Simulation summary

KCuSc2S4 (Cmcm, no. 63) | r2SCAN (remark: the crystal is unstable) | S release energy relative to solid S 0.81 eV per S atom